Calculated properties

With r²SCAN+rVV10, we obtain for BaPdCl4 [Pbcn, no. 60] a calculated band gap of 1.48 eV. With HSE06, we obtain for Ba2BiCl [R-3m, no. 166] a calculated band gap of 1.25 eV. Calculations on In3CrO6 [P21/c, no. 14] with r²SCAN+U yield a calculated band gap of 1.37 eV. With r²SCAN, we obtain for HfFe5B2 [Immm] a calculated band gap of 0.00 eV.